Computed values

| compound | space group | system | functional | result |
|---|---|---|---|---|
| MnFe₈Rh₃ | #47 | - | DFT (r2SCAN) | E_form -0.14 eV/atom |
| Zn2InPSe2 | Imm2 | - | r²SCAN+rVV10 | E_form -0.64 eV/atom |
| B2 ScRu | Pm-3m | - | DFT (r2SCAN) | defect-free London length λL calculated with r2SCAN, including the spin-orbit correction if any 30 nm; clean-limit coherence length (r2SCAN, with any SOC correction) 4838 nm; λ⟨ω²⟩ (r2SCAN, with any SOC correction) 151 meV²; logarithmically averaged phonon energy ħω_log 18.1 meV |
| Li₂Ba₃Te₂F₄ | #139 | - | DFT (r2SCAN) | E_form -3.02 eV/atom |
| Hf₄Nb₂O₁₃ | #46 | non-spin-polarized | DFT (r2SCAN) | calculated density 9.14 g/cm³; cohesive energy of the solid 7.41 eV/atom |
| TlLa2NbMo2O12 | P-1 | - | G₀W₀@r²SCAN (with r²SCAN's spin-orbit coupling added) | calculated spin-orbit-corrected G0W0 minimum direct gap 5.04 eV; calculated G₀W₀+SOC gap difference Eg(direct) − Eg(fundamental) 0.08 eV |
| CaCo₄Sn₂Sb₁₀ | #1 | temperature: 300 | derived from AMSET without the carriers' screening of phonons (r²SCAN's bands fitted to HSE06's, with spin-orbit coupling), and from the phonons' Boltzmann equation (r²SCAN+rVV10) | zT_max (n-type, 300 K, calculated κ_lat) 0.34 |
| Tl4CaO3 | R-3m | - | HSE06 with spin-orbit coupling | calculated Eg 1.24 eV |
| In3S4 | P3m1 | - | DFT-PBEsol | calculated density 4.94 g/cm³; energy relative to competing phases 16 meV per atom; total density of states (TDOS) at EF 0.20 per eV per atom |
| NiGeTe | #198 | - | DFT (r2SCAN) | E_form -0.12 eV/atom |
| wurtzite BP | P63mc | - | G₀W₀@r²SCAN | calculated spin-orbit-corrected G0W0 minimum direct gap 3.80 eV; calculated G₀W₀+SOC gap difference Eg(direct) − Eg(fundamental) 1.89 eV |
| LiBa₃CeMgCd₄As₇ | #160 | - | DD-r²SCANH with spin-orbit coupling | energy by which the lowest direct gap exceeds the band gap with the DD-r2SCANH functional 0.11 eV |